Computed values

When a neutral vacant N site (Va(N)) (next to 1 In, 3 Sc and 2 Y) in YSc2InN4 in I-4m2, no. 119 (32-atom simulation cell) is calculated with PBE, the mean radial shift ⟨Δr⟩ of the defect's first neighbours (negative if inward) is 0.041 Å and the greatest distance moved by any host atom is 0.183 Å.
We ran r²SCAN on a neutral vacant Pt site (Va(Pt)) (next to 1 Se and 5 Te) in Pt3Se2Te4 in Cm, no. 8 (27-atom simulation cell) and found that its mean radial shift ⟨Δr⟩ of the defect's first neighbours (negative if inward) is 0.086 Å and its greatest distance moved by any host atom is 0.369 Å.
When a neutral Co vacancy in B20 CoGe in P213 (32-atom cell) is calculated with PBE, the mean radial shift ⟨Δr⟩ of the defect's first neighbours (negative if inward) is -0.038 Å and the greatest distance moved by any host atom is 0.099 Å.
When a neutral Mn-on-Sn antisite in MnTi2SnO6 in R3 (40-atom cell) is calculated with PBEsol, the mean radial shift ⟨Δr⟩ of the defect's first neighbours (negative if inward) is -0.155 Å and the greatest distance moved by any host atom is 0.294 Å.